Sr5InGa5 (P-6m2), neutral Sr interstitial, 33-atom cell
functional: r²SCAN
density of states within about 0.4 eV of the Fermi level: 0.446 states/eV per atom

CdIn2SnO6 (R3), Pb substituting for In (site 1 of 2), 1 in 6
functional: r²SCAN
substitution energy: 2.69 eV

orthorhombic SnGe5 (Pmm2, #25), neutral germanium antisite on the tin site, 24-atom cell
functional: r²SCAN
mean outward shift of the defect site's first shell of neighbours: -0.126 Å
largest shift of a host atom: 0.133 Å

Cr3S4-type tricobalt tetraselenide
functional: rev-vdW-DF2
remark: doubtful: it includes the strain energy of another functional's geometry
formation energy: -0.28 eV/atom
measured: Co0.75Se (alloy, γ): formation enthalpy = -54.5 kJ/mol (298.15 K, recalculated from 700 K with estimated heat capacity, electrochemical cell EMF)

B2 ruthenium aluminide (Pm-3m, #221), tin-on-ruthenium substitution, 1 in 16
functional: mBEEF
density of states within about 0.4 eV of the Fermi level: 0.574 states/eV per atom

orthorhombic Au2RbPSe4 (I222, #23)
functional: TM
calculated band gap: 1.45 eV

monoclinic MgGeNb2O8 (Cm, #8), titanium-on-niobium substitution (site 2 of 2), 1 in 8
functional: r²SCAN
lattice constant a: 12.45 Å
lattice constant b: 3.806 Å
lattice constant c: 6.590 Å
mean distance from the doped site to its 6 nearest neighbours: 2.011 Å
change in volume per atom: -0.388 %

orthorhombic In2AuCa(110) surface (Cmcm, #63), 8.4 Å film
functional: r²SCAN
density of states within about 0.2 eV of the Fermi level: 0.415 states/eV per atom

tetragonal Co2HfB2 (I4/mmm, #139), rhodium-on-cobalt substitution, 25% Rh
functional: HSE06
density of states within about 0.4 eV of the Fermi level: 0.234 states/eV per atom

orthorhombic Ni2Nb(110) surface (Cmcm, #63), 7.7 Å film
functional: vdW-DF3-opt1
remark: doubtful: it includes the strain energy of another functional's geometry
surface energy: 2.53 J/m2

orthorhombic Pd4ScLa2Sb3 (C222, #21), strontium-on-lanthanum substitution, 1 in 6
functional: r²SCAN
substitution energy: 0.56 eV

Y3AgZn2 (P4/mmm), (101) surface, 10.1 Å film
functional: LDA
density of states within about 0.2 eV of the Fermi level: 1.042 states/eV per atom

orthorhombic InPdSr(001) surface (Pnma, #62), 12.7 Å film
functional: vdW-DF3-opt2
density of states within about 0.2 eV of the Fermi level: 0.631 states/eV per atom

CaSn2Te3 (P-3m1), (10-10) surface, 3.9 Å film
functional: PBEsol
electron affinity: 4.24 eV

ruthenium monosulfide, two-dimensional crystal
functional: PBEsol
work function: 4.73 eV

orthorhombic Al2Ga2N3P (Cmm2, #35), neutral phosphorus antisite on the nitrogen site (site 2 of 2), 32-atom cell, from the pure elements
functional: r²SCAN
formation energy: 1.38 eV

NiSi (Pmmn)
functional: N12
density of states within about 0.4 eV of the Fermi level: 0.296 states/eV per atom

rhombohedral Ti4C3O (R-3m, #166), neutral titanium vacancy (next to 3 C and 3 O), 32-atom cell, from the pure elements
functional: mBEEF
remark: doubtful: it includes the strain energy of another functional's geometry
formation energy: 3.22 eV

RbSbO2 (C2/c), neutral Sb vacancy, 32-atom cell
functional: PBE0
calculated widest gap near the Fermi level: 2.424 eV
calculated gap between filled and empty levels: 2.424 eV
net spin moment of the cell: 1 μB
largest spin moment on one atom: 0.208 μB

monoclinic niobium pentoxide (C2/m, #12)
functional: HLE17
remark: doubtful: a label or description may not fit the structure that was computed
calculated band gap: 2.81 eV
measured: Nb2O5 (phase not stated): band gap = 3.4 eV (n-type)

hexagonal IrHfGe (P63mc, #186), neutral iridium vacancy, 36-atom cell
functional: r2SCAN+SOC
density of states within about 0.4 eV of the Fermi level: 0.497 states/eV per atom

hexagonal Pt2B (P63/mmc, #194), gallium-on-platinum substitution, 1 in 16
functional: LAK
remark: doubtful: it includes the strain energy of another functional's geometry
substitution energy: -0.75 eV

tetragonal Ga3CuAs2Se2 (P-4m2, #115), cobalt-on-copper substitution, 1 in 4
functional: GAM
net spin moment of the cell: 2.073 μB
largest spin moment on one atom: 1.851 μB

Rh2CoAl3 (P4/mmm), (101) surface, 11.1 Å film
functional: vdW-DF2
work function: 4.27 eV